Computed values

Crystal; Symmetry; Case; Functional; D_calc [g/cm3]; Mean nearest-neighbour (NN) spacing [Å]; Minimum distance from O to its nearest neighbors [Å]; Longest O bond length in the first coordination shell [Å]; Mean transverse normal strain [%]; measured
silica (SiO2); P213; +1.2% uniaxial strain along [110]; PBEsol; 2.123; 1.615; 1.610; 1.620; 0.279; unstrained SiO2 (amorphous, fused quartz glass): density = 2.2 g/cm³ (293 K)